Compound	System	Method	r_min(N–Ru) measured from the solute [Å]	Q_Bader(N solute) [e]	Volume of the Voronoi polyhedron around the N solute [Å3]
nitrogen at the (11-24)[1-100] symmetric tilt grain boundary in hcp ruthenium	most favorable segregation site, 1 solute per 0.65 nm²	r²SCAN	1.90	-1.02	10.3